Formula; Symmetry; Case; Functional; Result
BaLaGaO4; Cmc21; -; HSE; calculated E_gap 4.54 eV
BaThN2; P63/mmc; -; HSE; calculated lowest direct bandgap 1.48 eV
V2ZnC; P63/mmc, No. 194; (0001) facet; r²SCAN; surface energy per unit area 1.94 J/m^2
Zn5Te4S; Imm2; -; r2SCAN+rVV10; phonon thermal conductivity κ_ph in the direction where it is highest, from the Boltzmann equation with r2SCAN at room temperature 10.12 W/(m·K)